Simulation summary

We ran r2SCAN+rVV10 on InZnAgSe<sub>3</sub> (space group #9) and found that its formation energy is -0.59 eV atom⁻¹.